First-principles data

Experiment gives TeO2 (P41212) a formation enthalpy of -77.3 kcal/mol (298 K). With MACE-MPA-0 (machine-learned potential), we obtain for γ-tellurium(IV) oxide a formation energy from the elements of -1.22 eV atom⁻¹.

Calculations on monoclinic Ga3AlAs2P2 (space group No. 8) with DFT (PBEsol) yield a formation energy from the elements of -0.40 eV atom⁻¹.